Calculated properties

Bi$_2$Si$_2$O$_7$(010) surface in C2/m, top layer Bi, then 2 O, from the bulk band edges by HSE06 hybrid DFT -> ionization potential 6.03 eV
AlN, carbon atom occupying a nitrogen lattice site adjacent to an aluminum monovacancy by HSE06 hybrid DFT (remark: C_N–v_Al can rearrange into a lower defect; v_Al can rearrange into a lower defect) -> binding energy (positive if they attract) (Fermi level at mid-gap) 0.24 eV
HfTaCr$_4$(100) surface in F$\bar{4}$3m, top layer Hf, then 2 Cr by r2SCAN meta-GGA -> work function 3.43 eV
AuAlSe$_2$(211) surface in P4$_2$/m, top layer Al, then Se, from the bulk band edges by r²SCAN+rVV10 -> electron affinity 3.43 eV
CuGa2AsTe2 in I-4m2, self-trapped hole by r²SCAN+rVV10 (remark: no self-trapped carrier was found) -> trapping energy 0.00 eV
ZrO$_2$ in P4$_2$/nmc, oxygen monovacancy by r²SCAN with HSE06 band edges (remark: further charges may be stable) -> emission width at 300 K (hole capture at charge 0) 0.61 eV
BaPdF$_4$(112) surface in I4/mcm, top layer F, then 2 F by r2SCAN meta-GGA -> filled surface states above valence top 0.32 eV, empty surface states below conduction bottom 1.37 eV, tensile surface stress averaged over directions 0.6 N/m
Pd$_2$N$_2$F$_3$ in C2/m by r²SCAN+rVV10 -> nearest neighbours (N–N) 1.11 Å, nearest neighbours (Pd–N) 1.93 Å, nearest neighbours (Pd–F) 2.04 Å
HfOS in P2$_1$3, interstitial hydrogen by r²SCAN with HSE06 band edges -> transition level above valence band (+1/-1) 2.84 eV, transition level below conduction band (+1/-1) 1.17 eV
TmAgSi(11$\bar{2}$1) surface in P$\bar{6}$2m, top layer 2 Si, then 2 Tm by r2SCAN meta-GGA -> work function 4.09 eV
Ta$_{0.222}$V$_{0.778}$Si$_2$ in P6$_2$22, random alloy by r2SCAN meta-GGA -> mean nearest neighbour distances (Ta–Si) 2.64 Å, mean nearest neighbour distances (V–Si) 2.59 Å
CsAgO(101) surface in I4/mmm, top layer half a plane of Cs, then O, from the bulk band edges by r²SCAN+rVV10 -> electron affinity 0.97 eV
LaSc$_{0.75}$Rh$_{0.25}$O$_3$ in Pnma, random alloy by r2SCAN meta-GGA -> volume 13.1 Å³/atom
AgSO3F in P21, C on O's site, site 2a at 0.49 0.76 0.25 by r²SCAN with HSE06 band edges -> zero phonon line (hole capture at charge -1) 2.56 eV, relaxation energy (hole capture at charge -1) 1.09 eV, mean phonon energy (hole capture at charge -1) 51 meV, classical barrier to nonradiative capture (hole capture at charge -1) 0.49 eV, emission peak if radiative (hole capture at charge -1) 1.47 eV, emission width at 300 K (hole capture at charge -1) 0.64 eV
Y$_3$Si$_2$O$_8$Cl(010) surface in Pnma, top layer O, then YO by r2SCAN meta-GGA -> outer atoms move out from slab middle (O) -0.09 Å
Ag$_2$CdP$_2$S$_6$ in C2/c by r²SCAN+rVV10 -> nearest neighbours (P–S) 2.03 Å, nearest neighbours (Ag–S) 2.47 Å, nearest neighbours (Cd–S) 2.66 Å
CdPdF6 in R-3, Cd vacancy, in the growth that favours it most by r²SCAN with HSE06 band edges (remark: further charges may be stable) -> formation energy with Fermi level in mid gap 2.55 eV
charge-disproportionated CaFeO$_3$ by r²SCAN+U -> magnetisation 0.87 T, spin polarisation at Fermi level 100 %
ordered In$_{0.25}$Ga$_{0.75}$N in P3m1, indium monovacancy by r²SCAN with HSE06 band edges (remark: further charges may be stable) -> transition level above valence band (+2/+1) 0.48 eV, transition level below conduction band (+2/+1) 1.38 eV, transition level above valence band (+1/0) 1.44 eV, transition level below conduction band (+1/0) 0.42 eV
ordered Ga$_{0.25}$Al$_{0.75}$P in P$\bar{4}$3m, phosphorus on the gallium site by DD-RSH-CAM -> transition level above valence band (+2/+1) 1.36 eV, transition level below conduction band (+2/+1) 1.11 eV, transition level above valence band (+1/0) 1.72 eV, transition level below conduction band (+1/0) 0.75 eV, transition level above valence band (0/-1) 2.27 eV, transition level below conduction band (0/-1) 0.20 eV
Sr3Al2As4 in C2/c, (110) surface, ending in Sr over As, from the bulk band edges by HSE06 hybrid DFT -> electron affinity 1.62 eV
BeCdSn$_2$P$_4$(101) surface in I$\bar{4}$, top layer half a plane of Cd, then P by r2SCAN meta-GGA -> work function 4.83 eV
Zr2SnC MAX phase in P63/mmc, (10-11) surface, ending in Zr over C and, on the other side, ending in Sn over Zr and C by r2SCAN meta-GGA -> mean surface energy 1.76 J/m², mean tensile surface stress averaged over directions 2.1 N/m
SrLu$_2$O$_4$(100) surface in Pnma, top layer half a plane of Sr, then O by r2SCAN meta-GGA -> filled surface states above valence top 0.17 eV, empty surface states below conduction bottom 1.56 eV, tensile surface stress averaged over directions 0.3 N/m
C15 TaCo2 in Fd-3m, (110) surface, ending in TaCo over Co and, on the other side, ending in Co over TaCo by r2SCAN meta-GGA -> mean surface energy 2.92 J/m², mean tensile surface stress averaged over directions 2.1 N/m
La$_5$Ti$_4$O$_{15}$(10$\bar{1}$0) surface in P$\bar{3}$c1, top layer half a plane of O, then La$_2$TiO$_2$ by r2SCAN meta-GGA -> tensile surface stress averaged over directions 0.0 N/m
hexagonal GaS, arsenic atom occupying a sulfur lattice site by r²SCAN+rVV10 with HSE06 band edges -> transition level above valence band (0/-1) 0.52 eV, transition level below conduction band (0/-1) 1.88 eV
AgMgNiF6 in C2/c, (001) surface, ending in half a plane of Ag over 3 F, from the bulk band edges by r²SCAN+U -> electron affinity 6.84 eV
Ni$_2$CuAl(100) surface in P4/mmm, top layer NiAl, then NiCu and, on the other side, top layer NiCu, then NiAl by r2SCAN meta-GGA -> mean surface energy 2.32 J/m², mean tensile surface stress averaged over directions 1.6 N/m
Y3Al5O12 in Ia-3d, Sn migration by the interstitial mechanism, garnet, charge +2 by HSE06 hybrid DFT -> migration barrier (in all three dimensions) 0.83 eV
NbP2S6 in P1 by HSE06 hybrid DFT -> computed layer band gap 1.53 eV
ordered CuGa$_{0.5}$Al$_{0.5}$Te$_2$(101) surface in I$\bar{4}$, top layer Te, then Ga, from the bulk band edges by r²SCAN+rVV10 -> electron affinity 3.92 eV